Simulation summary

GGA-PBEsol predicts that orthorhombic Ta$_{4}$SiC$_{2}$ (Cmcm, #63) has a density of states within about 0.4 eV of the Fermi level of 0.364 states/eV per atom.

GGA-PBEsol predicts that Al incorporated on the Ge sublattice (Al_Ge) in ZnCu2GeS2Te2 (Fmm2) (substituted fraction x = 1/4) has a density of states within about 0.4 eV of the Fermi level of 0.182 states/eV per atom.

GGA-PBEsol gives the $\mathrm{Nb_{Ag}}$ defect in 3C-silver (site fraction 1/27) (remark: doubtful) a density of states within about 0.4 eV of the Fermi level of 0.464 states/eV per atom.

r2SCAN meta-GGA gives the neutral $\mathrm{V_{Mn}}$ defect in tetragonal MnIr$_{3}$ (I4/mmm, #139) (supercell of 32 atoms) a density of states within about 0.4 eV of the Fermi level of 0.807 states/eV per atom, a spin polarisation near the Fermi level of 2.12 %, a net spin moment of the cell of 4.019 μB and a largest spin moment on one atom of 3.645 μB.

HSE06 hybrid DFT gives hexagonal La$_{2}$IrGe$_{3}$ (P6/mmm, #191) a density of states within about 0.4 eV of the Fermi level of 0.337 states/eV per atom.

GGA-PBEsol predicts that the $\mathrm{Pd_{Cu}}$ defect (next to 5 In and 9 Ni) in trigonal Ni$_{5}$Cu$_{3}$In$_{4}$ (P3m1, #156) (site fraction 1/9) has a density of states within about 0.4 eV of the Fermi level of 0.571 states/eV per atom.

GFN1-xTB (tight binding) gives monoclinic Ag$_{3}$Br$_{5}$ (C2/m, #12) a density of states within about 0.4 eV of the Fermi level of 0.510 states/eV per atom.

GGA-PBEsol predicts that jacobsite (manganese ferrite) has a density of states within about 0.4 eV of the Fermi level of 0.688 states/eV per atom, a spin polarisation near the Fermi level of -77.55 % and a largest spin moment on one atom of 3.661 μB. In experiments on it, the ordered moment is 4.6 μB (spinel, for Mn, 4.2 K, tetrahedral A site, neutron diffraction).

HSE06 hybrid DFT gives tetragonal Ti$_{2}$IrPtCu$_{2}$Al$_{2}$ (P$\bar{4}$m2, #115) a density of states within about 0.4 eV of the Fermi level of 0.429 states/eV per atom.

r2SCAN meta-GGA gives the neutral $\mathrm{V_{Nb}}$ defect (site 2 of 5) in orthorhombic Nb$_{12}$Al$_{3}$Sn (Pmmm, #47) (supercell of 32 atoms) a density of states within about 0.4 eV of the Fermi level of 1.042 states/eV per atom.

optB88-vdW predicts that the neutral $\mathrm{C_{i}}$ defect in rhombohedral LaRh$_{6}$Se$_{8}$ (R$\bar{3}$, #148) (supercell of 30 atoms) has a density of states within about 0.4 eV of the Fermi level of 0.444 states/eV per atom.

HSE12s predicts that the $\mathrm{Be_{Pd}}$ defect (next to 2 Pd and 8 Ti) in tetragonal Ti$_{3}$Pd$_{5}$ (P4/mmm, #123) (x_Be = 10%) has a density of states within about 0.4 eV of the Fermi level of 0.502 states/eV per atom.

WC predicts that the neutral $\mathrm{Te_{Sc}}$ defect (site 2 of 2) in monoclinic Sc$_{6}$As$_{5}$Te (C2/m, #12) (supercell of 36 atoms) has a density of states within about 0.4 eV of the Fermi level of 0.301 states/eV per atom.

HSE06 hybrid DFT predicts that the neutral $\mathrm{V_{Cu}}$ defect in hexagonal Cu$_{3}$Al (P6$_{3}$/mmc, #194) (supercell of 24 atoms) (remark: doubtful) has a density of states within about 0.4 eV of the Fermi level of 0.258 states/eV per atom.

GGA-PBEsol gives the $\mathrm{Y_{Gd}}$ defect in cubic GdPd$_{2}$In (Fm$\bar{3}$m, #225) (site fraction 1/8) a density of states within about 0.4 eV of the Fermi level of 0.585 states/eV per atom, a spin polarisation near the Fermi level of -3.42 %, a net spin moment of the cell of 50.05 μB and a largest spin moment on one atom of 6.995 μB.

r2SCAN+SOC predicts that tetragonal Pt$_{2}$Pd$_{3}$ (I4/mmm, #139) has a density of states within about 0.4 eV of the Fermi level of 1.497 states/eV per atom.

GGA-PBEsol gives trigonal Pd$_{6}$Ge$_{2}$Sb (P31m, #157) a density of states within about 0.4 eV of the Fermi level of 0.236 states/eV per atom.

r2SCAN meta-GGA predicts that HfZr2Cu (P4/mmm) has a density of states within about 0.4 eV of the Fermi level of 0.852 states/eV per atom.

mTASK predicts that a neutral Sb vacancy in Ti2TaSb (P42/mmc) (32-atom cell) has a density of states within about 0.4 eV of the Fermi level of 1.147 states/eV per atom.

rev-vdW-DF2 gives monoclinic ordered NbW$_{0.5}$Mo$_{0.5}$S$_{4}$ (Pm, #6) a density of states within about 0.4 eV of the Fermi level of 0.503 states/eV per atom.

SOGGA11 gives TiV3C2AsP (Cm) (remark: doubtful: the average over energy may be far from the value at the Fermi level itself, and can even change the other way) a density of states within about 0.4 eV of the Fermi level of 0.434 states/eV per atom.

HSE06 hybrid DFT predicts that the neutral $\mathrm{Ga_{Zn}}$ defect in monoclinic Mg$_{6}$ZnGa (C2/m, #12) (supercell of 32 atoms) has a density of states within about 0.4 eV of the Fermi level of 0.346 states/eV per atom.

r2SCAN meta-GGA predicts that rhombohedral ZnWF$_{6}$ (R$\bar{3}$, #148) has a density of states within about 0.4 eV of the Fermi level of 1.005 states/eV per atom.

GGA-PBEsol predicts that rhombohedral CoAgCu$_{3}$ (R3m, #160) has a density of states within about 0.4 eV of the Fermi level of 0.610 states/eV per atom, a spin polarisation near the Fermi level of -47.76 % and a largest spin moment on one atom of 1.586 μB.